Calculated properties

rhombohedral AuIn$_{3}$Zr$_{2}$ (#166), constrained to the Zr$_{2}$AuAl$_{3}$ lattice
functional: DFT-r2SCAN
reflectance at 589 nm: 50.15 %
n at 589 nm: 2.963
Im(ñ) at 589 nm: 2.841
n at 193 nm: 1.700
Im(ñ) at 193 nm: 2.691

orthorhombic CoNi$_{2}$Ta (#38)
functional: DFT-r2SCAN
reflectance at 589 nm: 60.26 %
Im(ñ) at 589 nm: 3.844
n at 193 nm: 1.234

L12 TiAl3 (Pm-3m), -1.5% biaxial strain in the (001) plane
functional: WC
reflectance at 589 nm: 51.90 %
n at 589 nm: 3.278
Im(ñ) at 589 nm: 2.993
n at 193 nm: 0.795
Im(ñ) at 193 nm: 3.204

tetragonal AlO$_{6}$Pb$_{2}$Ta (#123), constrained to the Pb$_{2}$FeTaO$_{6}$ lattice
functional: G0W0+BSE
reflectance at 589 nm: 19.09 %
n at 589 nm: 2.552